First-principles data

We ran r2SCAN+D3(BJ) on AsP3S6 (space group P21/m, no. 11) and found that its hole mass (harmonic mean over directions) is 0.470 m_e.